We ran PBEsol on Pb2ZnSn2S5 [R-3m] and found that its E_form is -0.48 eV/atom.

We ran optB88-vdW on Ag2PS3 [Imm2] and found that its E_form is -0.21 eV/atom.

When Sr2Sn4Te5S [C2/m] is calculated with revTPSS (remark: doubtful: it includes the strain energy of another functional's geometry), the E_form is -0.82 eV/atom.

When ScZr3Sn2 [P-4m2] is calculated with AM05, the E_form is -0.50 eV/atom.

When LaPdZnGe2 [I-4m2] is calculated with r2SCAN, the E_form is -0.77 eV/atom.

When YPd4CuGa2 [P4/mmm] is calculated with r2SCAN+SOC, the E_form is -0.60 eV/atom.

We ran PBEsol on Ba2AsTaO6 [Fm-3m] and found that its E_form is -2.57 eV/atom.

We ran HSE06 on Hf2Mo [P-3m1] and found that its E_form is 0.11 eV/atom.